Computed values

dimerized Si(100) slab (2×1 reconstruction, one terminal H per dimer atom), band of the Si-H stretch of SiH bonded to three Si (one mode per cell) at the reacting site before the step Si-H* + SiMe3(NMe2) → Si-SiMe3* + HNMe2, 1.2 nm² supercell; PBEsol (remark: not checked against measurements); integrated IR absorption intensity per cell, polarised along the surface normal 13 km/mol
amorphous SiO2 surface model (OH coverage = 4.1 nm⁻²), band of the O-H stretch of OH bonded to Si (2 modes per cell), 1.5 nm² supercell; PBEsol (remark: not checked against measurements; one small patch, and a learned potential made the glass; rough, from few k-points); infrared band strength per cell, summed over the two in-plane axes 150 km/mol